DFT results

Task: estimate the r2SCAN+rVV10 shifted to the HSE06 gap result for SrGeSe₃ (space group C2/m).
Answer: computed onset above band gap 0.41 eV, onset of direct absorption at 10 per μm 2.63 eV, direct absorption at 589 nm 0.00 per μm and efficiency of an ideal solar cell 0.5 μm thick by direct absorption 13.7 %